Simulation summary

| formula | space group | method | VB1–VB2 splitting [eV] |
|---|---|---|---|
| W2TlNaO8 | P2/c | r2SCAN | 0.05 |